Calculated properties

Calculations on Fe2MoO6 (R3m) with hybrid DFT (HSE06) yield a theoretical least direct gap of 3.49 eV, a density of 4.10 g/cm³ and an energy above competing phases of 77 meV/atom.
Calculations on In4As2Se3 (P21) with r²SCAN+rVV10 yield a net magnetic moment of 0.00 μB/atom.
With r²SCAN+rVV10, we obtain for BiAsS3 (P-3m1) a formation energy of -0.20 eV/atom.
With r²SCAN+U, we obtain for Ga2CrO5 (C2/c) a formation energy of -2.07 eV/atom.
Calculations on GaNbO3 (P21/c) with DFT (r2SCAN) yield a formation energy of -2.27 eV/atom.
With DFT (r2SCAN), we obtain for Hf3BN5 (P4/ncc) a net magnetic moment of 0.00 μB/atom.
With r²SCAN+rVV10, we obtain for PNO5 (P21) (remark: the magnetic order is undecided) a net magnetic moment of 0.07 μB/atom.
With r²SCAN+rVV10, we obtain for FeInIrS5 (C2/m) a formation energy of -0.49 eV/atom.